1. TiV₃NiZn in I4/mmm: DFT-r2SCAN N(E) within ~0.4 eV of E_F 0.985 states/eV per atom, maximum zone-centre vibrational frequency of the computational cell 332.9 cm⁻¹
2. Cd₅Sn₃Se₈ in R3̄m, +1.5% biaxial strain in the (0001) plane: optPBE-vdW N(E) within ~0.4 eV of E_F 0.161 states/eV per atom, E_strained − E_unstrained 2.645 meV/atom, direction-averaged in-plane stress σ_ip (positive for tension) 1.191 GPa